Within ωB97M-V with measured sublimation enthalpies, the reaction W(CO)6(g) + 6 NH3(g) → W(s) + 6 HCN(g) + 6 H2O(g) (remark: this method missed its lab check) is found to have a reaction enthalpy at 298 K of 5.70 eV.
Within ωB97M(2) with measured sublimation enthalpies and rev-vdW-DF2's formation energy of the solid, the reaction Ti(C6H6)2(g) + 6 Al(CH3)2Cl(g) + 9/2 H2(g) → Al3Ti(s) + 3 Al(CH3)Cl2(g) + 2 C6H6(g) + 9 CH4(g) (remark: the same calculation in ωB97M-V missed its lab check) is found to have a reaction enthalpy at 298 K of -6.26 eV.
Within ωB97M-V with measured sublimation enthalpies, the reaction Ir(CH2CHCH2)(CO)3(g) + 3/4 N2H4(g) → Ir(s) + 3/2 C2H4(g) + 3 CO(g) + H2(g) + 3/4 N2(g) (remark: this method missed its lab check) is found to have a reaction enthalpy at 298 K of 0.57 eV.
Within ωB97M-V with measured sublimation enthalpies and rev-vdW-DF2's formation energy of the solid, the reaction Ti(C6H6)2(g) + 2 SiH3N(CH3)2(g) → TiSi2(s) + C6H6(g) + 2 CH3NCH2(g) + 3 C2H2(g) + 4 H2(g) (remark: this method missed its lab check) is found to have a reaction enthalpy at 298 K of 6.55 eV.